| crystal | symmetry | method | elastic constant C44 [GPa] | Poisson's ratio from the Hill-averaged bulk and shear moduli | polycrystalline longitudinal sound velocity [km/s] | isotropic aggregate V_S [km/s] | Debye characteristic temperature from elastic data [K] |
|---|---|---|---|---|---|---|---|
| Rh2 Sn1 Y1 | I4/mmm | PET-OMAD-S (machine-learned potential) | 67.89 | 0.336 | 4.746 | 2.358 | 303.0 |
| BaTl2As2 | R-3m | PBEsol | 21.81 | 0.268 | 3.043 | 1.714 | 180.6 |